DFT results

Within HSE06//r²SCAN+rVV10, the removal of one surface atom as H2O(g) on rearranged form of fluorinated α-Al2O3(1-102), with terminal F and bridging F, after adsorbing 3.3 HF per nm² (1.22 nm² cell) (remark: not checked against measurements; a rebuilt layer, which a real surface needn't reach; an upper bound) is found to have a lowest removal energy found among the sites, with any ligands supplied by the surface of 2.64 eV.
The removal of one surface atom as Ge(g) on S-adsorbed Ge(100) (θ = 3.1 S/nm², clean starting surface: p(2×2), buckled dimers) (1.28 nm² surface cell) was studied in RPBE//r²SCAN+rVV10 (remark: not checked against measurements; a rebuilt layer, which a real surface needn't reach; an upper bound), where its lowest removal energy found among the sites, with any ligands supplied by the surface equals 4.09 eV.
Within HSE06//r²SCAN+rVV10, the removal of one surface atom as NH3(g) on OH/H$_2$O-terminated GaN(0001) (3:1, one ligand on every top Ga) after HCl adsorption at 7.6 nm⁻² (1.05 nm² surface cell) (remark: not checked against measurements; a rebuilt layer, which a real surface needn't reach; an upper bound; the polar slab has an unscreened field; the starting surface has a lower form) is found to have a lowest removal energy found among the sites, with any ligands supplied by the surface of 1.61 eV.
The removal of one surface atom as SiF4(g) on silicon (100)-(2×1) with a single bromine on each dimer atom, after 6.8 Br per nm² are replaced by fluorine (1.18 nm² surface cell) was studied in r²SCAN+rVV10 (remark: not checked against measurements; an upper bound), where its lowest removal energy found among the sites, with any ligands supplied by the surface equals 4.25 eV.
The removal of one surface atom as ZnBr2(g) on initially bare wurtzite ZnO(10$\bar{1}$0) after O → 2 Br substitution of 1.5 O per nm² (1.34 nm² surface cell) was studied in r²SCAN+rVV10 (remark: not checked against measurements; a rebuilt layer, which a real surface needn't reach; an upper bound), where its lowest removal energy found among the sites, with any ligands supplied by the surface equals 3.09 eV.
Within rev-vdW-DF2//r²SCAN+rVV10, the removal of one surface atom as SiI3(g) on 4H-SiC(0001), with one H on each top Si atom, after replacing 9.2 H per nm² by I (0.98 nm² cell) (remark: not checked against measurements; a rebuilt layer, which a real surface needn't reach; an upper bound; on the hexagonally stacked one of this polytype's two terraces) is found to have a lowest removal energy found among the sites, with any ligands supplied by the surface of 0.99 eV.
The removal of one surface atom as Ir(g) on initially bare Ir(100), after adsorbing 3.4 F per nm² (1.18 nm² cell) was studied in r²SCAN+rVV10 (remark: not checked against measurements; an upper bound), where its lowest removal energy found among the sites, with any ligands supplied by the surface equals 8.21 eV.
Within RPBE//r²SCAN+rVV10, the removal of one surface atom as AlCl3(g) on HCl-covered AlN(10$\bar{1}$0) (9.7 HCl/nm², initially bare) (0.93 nm² surface cell) (remark: not checked against measurements; a rebuilt layer, which a real surface needn't reach; an upper bound) is found to have a lowest removal energy found among the sites, with any ligands supplied by the surface of -0.12 eV.
The removal of one surface atom as Au(g) on S-covered Au(100) at a coverage of 8.9 S atoms/nm², starting from the clean surface (1.34 nm² surface cell) was studied in r²SCAN+rVV10 (remark: not checked against measurements; a rebuilt layer, which a real surface needn't reach; an upper bound), where its lowest removal energy found among the sites, with any ligands supplied by the surface equals 3.53 eV.
Within r²SCAN+rVV10, the removal of one surface atom as GaF3(g) on reconstructed bare β-Ga$_2$O$_3$(010) after substitution of F for O (7.3 O sites per nm², 2 F per site) (1.37 nm² surface cell) (remark: not checked against measurements; a rebuilt layer, which a real surface needn't reach; an upper bound) is found to have a lowest removal energy found among the sites, with any ligands supplied by the surface of 3.83 eV.
Within RPBE//r²SCAN+rVV10, the removal of one surface atom as GeH4(g) on clean Si$_{0.5}$Ge$_{0.5}$(100)-p(2×2) with asymmetric dimers after uptake of 3.3 H/nm² (1.23 nm² surface cell) (remark: not checked against measurements; an upper bound; one random arrangement of the alloy) is found to have a lowest removal energy found among the sites, with any ligands supplied by the surface of 3.70 eV.
Within r²SCAN+rVV10, the removal of one surface atom as H2O(g) on initially bare rutile SnO2(110), after adsorbing 1.6 HBr per nm² (1.29 nm² cell) (remark: not checked against measurements; an upper bound; sensitive to the slab's thickness) is found to have a lowest removal energy found among the sites, with any ligands supplied by the surface of 4.94 eV.
Within HSE06//r²SCAN+rVV10, the removal of one surface atom as GeF4(g) on clean rutile GeO$_2$(110) surface after O → 2 F exchange at 8.4 O sites per nm² (1.07 nm² surface cell) (remark: not checked against measurements; an upper bound; sensitive to the slab's thickness) is found to have a lowest removal energy found among the sites, with any ligands supplied by the surface of 0.57 eV.
The removal of one surface atom as SiF4(g) on α-quartz SiO2(10-10) with 7.6 vicinal silanols per nm², after replacing 7.6 OH per nm² by F (1.31 nm² surface cell) was studied in RPBE//r²SCAN+rVV10 (remark: not checked against measurements; an upper bound), where its lowest removal energy found among the sites, with any ligands supplied by the surface equals 7.07 eV.
Within HSE06//r²SCAN+rVV10, the removal of one surface atom as H2O(g) on rearranged form of hydroxylated tetragonal SrTiO3(001), SrO-ended, with OH that bridge two Sr and lattice OH, after adsorbing 1.7 HCl per nm² (1.21 nm² cell) (remark: not checked against measurements; a rebuilt layer, which a real surface needn't reach; an upper bound) is found to have a lowest removal energy found among the sites, with any ligands supplied by the surface of 0.74 eV.
The removal of one surface atom as CF(g) on initially bare diamond(100), with symmetric dimers (2×1), after adsorbing 15.8 HF per nm² (1.01 nm² surface cell) was studied in RPBE//r²SCAN+rVV10 (remark: not checked against measurements; an upper bound; r2SCAN+rVV10's magnetism here may be an artefact), where its lowest removal energy found among the sites, with any ligands supplied by the surface equals 7.99 eV.
The removal of one surface atom as H2O(g) on HCl-covered Cu$_2$O(111) (4.8 HCl/nm², initially bare) (1.24 nm² surface cell) was studied in RPBE//r²SCAN+rVV10 (remark: not checked against measurements; a rebuilt layer, which a real surface needn't reach; an upper bound), where its lowest removal energy found among the sites, with any ligands supplied by the surface equals 0.42 eV.
The removal of one surface atom as LaBr3(g) on initially bare hexagonal La2O3(0001), after adsorbing 7.5 HBr per nm² (1.20 nm² cell) was studied in rev-vdW-DF2//r²SCAN+rVV10 (remark: not checked against measurements; a rebuilt layer, which a real surface needn't reach; an upper bound), where its lowest removal energy found among the sites, with any ligands supplied by the surface equals 6.38 eV.
The removal of one surface atom as H2O(g) on initially bare bixbyite In2O3(111), after adsorbing 6.8 H per nm² (1.78 nm² cell) was studied in HSE06//r²SCAN+rVV10 (remark: not checked against measurements; a rebuilt layer, which a real surface needn't reach; an upper bound; electrons probably enter the slab's conduction band, so it's sensitive to the cell and method), where its lowest removal energy found among the sites, with any ligands supplied by the surface equals 0.67 eV.
Within rev-vdW-DF2//r²SCAN+rVV10, the removal of one surface atom as Zr(g) on H-covered ZrN(100) at a coverage of 9.5 H atoms/nm², starting from the clean surface (0.84 nm² surface cell) (remark: not checked against measurements; an upper bound) is found to have a lowest removal energy found among the sites, with any ligands supplied by the surface of 11.13 eV.
The removal of one surface atom as NbI3(g) on I-covered Nb(110) at a coverage of 13.0 I atoms/nm², starting from the clean surface (0.92 nm² surface cell) was studied in RPBE//r²SCAN+rVV10 (remark: not checked against measurements; a rebuilt layer, which a real surface needn't reach; an upper bound), where its lowest removal energy found among the sites, with any ligands supplied by the surface equals 0.73 eV.
Within rev-vdW-DF2//r²SCAN+rVV10, the removal of one surface atom as Co(g) on CoSi$_2$(111) (Si/Co/Si trilayer termination) + 12.8 Cl/nm² (adsorbed on the bare surface) (1.10 nm² surface cell) (remark: not checked against measurements; a rebuilt layer, which a real surface needn't reach; an upper bound) is found to have a lowest removal energy found among the sites, with any ligands supplied by the surface of 6.46 eV.
The removal of one surface atom as Pd(g) on initially bare Pd(111), after adsorbing 3.8 Br per nm² (0.79 nm² cell) was studied in r²SCAN+rVV10 (remark: not checked against measurements; an upper bound; its electronic state is in doubt; r2SCAN+rVV10's magnetism here may be an artefact), where its lowest removal energy found among the sites, with any ligands supplied by the surface equals 5.27 eV.
The removal of one surface atom as Ru(g) on Cl-covered Ru(10$\bar{1}$0) at a coverage of 1.1 Cl atoms/nm², starting from the clean surface (0.92 nm² surface cell) was studied in r²SCAN+rVV10 (remark: not checked against measurements; an upper bound; its electronic state is in doubt; r2SCAN+rVV10's magnetism here may be an artefact), where its lowest removal energy found among the sites, with any ligands supplied by the surface equals 7.96 eV.